| Formula | Method | Remark | Result |
|---|---|---|---|
| self-trapped holes (a peroxide at charge +2) in amorphous In-Ga-Zn oxide (In:Ga:Zn = 4:2:3) | HSE06 (relaxed in HSE06) | a learned potential made the glass; not checked against measurements, and a related check on crystals missed | standard deviation among valence-band-edge sites of the +2/0 charge-state transition level 0.17 eV; σ[ε(+2/0) − Ev] across sites at the VBM 0.14 eV |
| self-trapped holes (a peroxide at charge +2) in amorphous In-Ga-Zn oxide (In:Ga:Zn = 1:1:2) | HSE06 (relaxed in HSE06) | a learned potential made the glass; not checked against measurements, and a related check on crystals missed | standard deviation among valence-band-edge sites of the +1/0 charge-state transition level 0.15 eV; σ[ε(+2/0) − Ev] across sites at the VBM 0.13 eV; σ[ε(+1/0) − Ev] across sites at the VBM 0.15 eV |